| crystal | symmetry | functional | remark | total magnetic moment per atom [μB per atom] |
|---|---|---|---|---|
| BBO | Pbcn | DFT (r2SCAN) | - | 0.00 |
| Au<sub>3</sub>Hf<sub>2</sub>Pd<sub>3</sub> | Pmm2 | DFT (PBE) | - | 0.00 |
| Pt<sub>3</sub>Ti | C2/m | DFT (r2SCAN) | - | 0.00 |
| H<sub>3</sub>ISr<sub>2</sub> | P-3m1 | DFT (r2SCAN) | - | 0.00 |
| Cu<sub>2</sub>I<sub>4</sub>Zn | I-4 | DFT (r2SCAN) | - | 0.00 |
| L10 AgAu | P4/mmm | DFT (r2SCAN) | - | 0.00 |
| rock salt mercury polonide | - | r²SCAN+rVV10 | - | 0.00 |
| InPd<sub>2</sub>Y<sub>2</sub> | P4/mbm | DFT (r2SCAN) | - | 0.00 |
| Ga<sub>3</sub>Ni<sub>2</sub> | P-3m1 | DFT (r2SCAN) | - | 0.00 |
| thallium metavanadate | Pbcm | r²SCAN+rVV10 | - | 0.00 |
| cubic double perovskite lead scandium antimonate | - | r²SCAN+rVV10 | - | 0.00 |
| F<sub>6</sub>GaTl | Pmmm | optB86b-vdW | - | 0.00 |
| Ag<sub>3</sub>O | P6<sub>3</sub>/m | DFT (r2SCAN) | - | 0.00 |
| KP<sub>3</sub>Si<sub>3</sub> | Pmn2<sub>1</sub> | r²SCAN+rVV10 | - | 0.00 |
| BrCuSe<sub>2</sub> | P2<sub>1</sub>/c | r²SCAN+rVV10 | - | 0.00 |
| Ir<sub>2</sub>PbTh<sub>2</sub> | P4/mbm | DFT (r2SCAN) | - | 0.00 |
| Ba<sub>2</sub>K<sub>4</sub>Na<sub>6</sub>O<sub>7</sub> | P-3m1 | DFT (r2SCAN) | - | 0.00 |
| KLiO | P4/nmm | DFT (r2SCAN) | - | 0.00 |
| BaHo<sub>2</sub>O<sub>5</sub>Pd | P4/mbm | DFT (r2SCAN) | 4f moments left out | 0.00 |
| Na<sub>2</sub>Y(CO<sub>3</sub>)<sub>2</sub>(OH) | C2/c | DFT (r2SCAN) | - | 0.00 |
| Pt11Bi | C2/m | r²SCAN+rVV10 | - | 0.00 |
| BiCaPd | F-43m | r²SCAN+rVV10 | - | 0.00 |
| indium hydroxide | Cc | DFT (r2SCAN) | - | 0.00 |
| lithiowodginite (LiO<sub>8</sub>Ta<sub>3</sub>) | - | DFT (r2SCAN) | - | 0.00 |